ordered Mg0.5Zn0.5O [#8] / DFT-r2SCAN / lattice parameter along the a axis: 11.71 Å / lattice constant b: 3.264 Å / c lattice constant: 5.616 Å / calculated density: 4.275 g/cc / mean nearest-neighbor separation: 1.965 Å / cell angle beta (conventional cell): 118.3 °